DFT results

According to r²SCAN+rVV10, C19H17NS (P-1) has a ⟨q_Bader⟩(C) of 0.02 e, a ⟨q_Bader⟩(H) of 0.05 e, a ⟨q_Bader⟩(N) of -1.29 e and a ⟨q_Bader⟩(S) of 0.00 e.
At the r²SCAN+rVV10 level, C26H22Ag2F14O4S2 (P-1) shows a ⟨q_Bader⟩(Ag) of 0.58 e, a ⟨q_Bader⟩(H) of 0.05 e, a ⟨q_Bader⟩(C) of 0.46 e, a ⟨q_Bader⟩(O) of -1.22 e, a ⟨q_Bader⟩(S) of 0.01 e and a ⟨q_Bader⟩(F) of -0.67 e.
At the DFT-r2SCAN level, V5CoIr4 (P4/mmm) shows a ⟨q_Bader⟩(V) of 1.14 e, a ⟨q_Bader⟩(Co) of -0.84 e and a ⟨q_Bader⟩(Ir) of -1.22 e.
At the r²SCAN+rVV10 level, C20H36NiS8 (P-1) shows a ⟨q_Bader⟩(Ni) of 0.56 e, a ⟨q_Bader⟩(C) of -0.08 e, a ⟨q_Bader⟩(H) of 0.02 e and a ⟨q_Bader⟩(S) of 0.07 e.
According to DFT-r2SCAN, NaSb(CO3)(SO4) (P2_1) has a ⟨q_Bader⟩(Na) of 0.92 e, a ⟨q_Bader⟩(Sb) of 2.05 e, a ⟨q_Bader⟩(C) of 2.33 e, a ⟨q_Bader⟩(S) of 4.06 e and a ⟨q_Bader⟩(O) of -1.34 e.
At the r²SCAN+rVV10 level, C32H28N2S4 (P-1) shows a ⟨q_Bader⟩(C) of 0.02 e, a ⟨q_Bader⟩(H) of 0.06 e, a ⟨q_Bader⟩(N) of -1.29 e and a ⟨q_Bader⟩(S) of 0.07 e.
At the DFT-r2SCAN level, Yb4Mn2Sn5 (C2/m) shows a ⟨q_Bader⟩(Yb) of 1.34 e, a ⟨q_Bader⟩(Mn) of 0.31 e and a ⟨q_Bader⟩(Sn) of -1.19 e.
According to DFT-r2SCAN, Ca3Ag2Zn9 (Immm) has a ⟨q_Bader⟩(Ca) of 1.37 e, a ⟨q_Bader⟩(Ag) of -0.55 e and a ⟨q_Bader⟩(Zn) of -0.33 e.
According to DFT-r2SCAN, BeTe (F-43m) has a ⟨q_Bader⟩(Be) of 1.55 e and a ⟨q_Bader⟩(Te) of -1.55 e.
At the DFT-r2SCAN level, Ti4InN (Cmcm) shows a ⟨q_Bader⟩(Ti) of 0.88 e, a ⟨q_Bader⟩(In) of -1.49 e and a ⟨q_Bader⟩(N) of -2.01 e.
At the DFT-r2SCAN level, Y2IrAg (P4/mmm) shows a ⟨q_Bader⟩(Y) of 1.65 e, a ⟨q_Bader⟩(Ir) of -2.04 e and a ⟨q_Bader⟩(Ag) of -1.27 e.
At the DFT-r2SCAN level, KAc4F13 (I-4) shows a ⟨q_Bader⟩(K) of 0.90 e, a ⟨q_Bader⟩(Ac) of 2.50 e and a ⟨q_Bader⟩(F) of -0.84 e.
According to DFT-r2SCAN, ordered CoSb0.75As0.25 (Pmm2) has a ⟨q_Bader⟩(Co) of -0.07 e, a ⟨q_Bader⟩(Sb) of 0.20 e and a ⟨q_Bader⟩(As) of -0.30 e.
At the r²SCAN+rVV10 level, SrTe3S6 (Cmc2_1) shows a ⟨q_Bader⟩(Sr) of 1.59 e, a ⟨q_Bader⟩(Te) of 1.03 e and a ⟨q_Bader⟩(S) of -0.78 e.
According to r²SCAN+rVV10, In2SnSe5 (P1) has a ⟨q_Bader⟩(In) of 1.11 e, a ⟨q_Bader⟩(Sn) of 1.23 e and a ⟨q_Bader⟩(Se) of -0.69 e.
According to r²SCAN+rVV10, KTaCl6 (C2/c) has a ⟨q_Bader⟩(K) of 0.90 e, a ⟨q_Bader⟩(Ta) of 2.62 e and a ⟨q_Bader⟩(Cl) of -0.59 e.
At the r²SCAN+rVV10 level, ordered GeI1.5Br0.5 (C2/m) shows a ⟨q_Bader⟩(Ge) of 0.81 e, a ⟨q_Bader⟩(I) of -0.37 e and a ⟨q_Bader⟩(Br) of -0.51 e.
According to r²SCAN+U, KFe2Mo2O10H3 (C2/m) has a ⟨q_Bader⟩(K) of 0.88 e, a ⟨q_Bader⟩(Fe) of 1.54 e, a ⟨q_Bader⟩(Mo) of 2.75 e, a ⟨q_Bader⟩(O) of -1.13 e and a ⟨q_Bader⟩(H) of 0.63 e.
At the DFT-r2SCAN level, TmAl (Pbcm) shows a ⟨q_Bader⟩(Tm) of 1.21 e and a ⟨q_Bader⟩(Al) of -1.21 e.
According to DFT-r2SCAN, Cu3Au (Pmmn) has a ⟨q_Bader⟩(Cu) of 0.19 e and a ⟨q_Bader⟩(Au) of -0.58 e.
According to DFT-r2SCAN, O3-NaScO2 has a ⟨q_Bader⟩(Na) of 0.86 e, a ⟨q_Bader⟩(Sc) of 2.05 e and a ⟨q_Bader⟩(O) of -1.45 e.
According to r²SCAN+rVV10, Cu2ScTe3 (C2/m) has a ⟨q_Bader⟩(Cu) of 0.14 e, a ⟨q_Bader⟩(Sc) of 1.63 e and a ⟨q_Bader⟩(Te) of -0.63 e.
According to DFT-r2SCAN, MgZrRhIr (F-43m) has a ⟨q_Bader⟩(Mg) of 1.60 e, a ⟨q_Bader⟩(Zr) of 1.74 e, a ⟨q_Bader⟩(Rh) of -1.31 e and a ⟨q_Bader⟩(Ir) of -2.03 e.
According to DFT-r2SCAN, La2Rh3Au (R-3m) has a ⟨q_Bader⟩(La) of 1.39 e, a ⟨q_Bader⟩(Rh) of -0.65 e and a ⟨q_Bader⟩(Au) of -0.82 e.